Crystal & Method & Remark & Result \\
\hline
Ta$_{2}$C(01−11) with a Ru(0001) overlayer & r2SCAN+rVV10 & - & work of separation (WoS) 4.96 J/m^2; min(W$_{sep}$, 2γ_metal) 4.96 J/m^2; Young–Dupré contact angle 58.0 °; film–substrate separation 2.09 Å \\
LiCl(100) [Fm-3m] grown on CuAlS$_{2}$(101) [I-42d], lattice match 2 & r2SCAN+rVV10 & - & work of interfacial separation 0.281 J/m^2; minimum interfacial distance 2.28 Å; interface dipole potential step ΔV -1.07 eV \\
BaHfN$_{2}$(001) [P4/nmm] grown on LiF(100) [Fm-3m] & r2SCAN+rVV10 & - & work of interfacial separation 0.560 J/m^2; minimum interfacial distance 2.20 Å; interface dipole potential step ΔV -1.32 eV \\
LiTaO$_{3}$(10−10) with a Rh(111) overlayer & r2SCAN+rVV10 & this method failed a lab check: a work of adhesion's change between two substrates & work of separation (WoS) 1.46 J/m^2; min(W$_{sep}$, 2γ_metal) 1.46 J/m^2; Young–Dupré contact angle 117 ° \\
Sr-terminated SrHfO$_{3}$(101) with an Ir(001) overlayer & r2SCAN+rVV10 & this method failed a lab check: a work of adhesion's change between two substrates & work of separation (WoS) 1.47 J/m^2; min(W$_{sep}$, 2γ_metal) 1.47 J/m^2; Young–Dupré contact angle 126 ° \\
NaBr(100) [Fm-3m] grown on GeTe(100) [Fm-3m], lattice match 2 & r2SCAN+rVV10 & - & work of interfacial separation 0.244 J/m^2; minimum interfacial distance 3.43 Å; interface dipole potential step ΔV -0.0797 eV \\
KCl(100) [Fm-3m] grown on Ca$_{4}$As$_{2}$O(001) [I4/mmm], lattice match 2 & r2SCAN+rVV10 & - & work of interfacial separation 0.535 J/m^2; minimum interfacial distance 2.78 Å; interface dipole potential step ΔV -1.19 eV \\
PdCoO$_{2}$(01-12) [R-3m] grown on Tm(0001) [P6$_{3}$/mmc] & r2SCAN+rVV10 & - & work of interfacial separation 4.61 J/m^2; minimum interfacial distance 2.02 Å; Φ(film) − Φ(substrate) 1.54 eV \\